DFT results

Compound, Symmetry, Case, Functional, Result
C11H12FAtN4O3, "P1, no. 1", -, optB86b-vdW, hole mass (harmonic mean over directions) 2.464 m_e
TaNbCo4, "P63mc, no. 186", -, SOGGA, net magnetic moment 0.4 μB/atom
Ca2LaInSi, "I4mm, no. 107", -, PET-MAD-S 1.6 (machine-learned potential), bulk modulus 50 GPa
Fe3Pt2Pd3, "P-4m2, no. 115", +1.5% biaxial strain parallel to (001), EAM (force field), volume 13 Å³/atom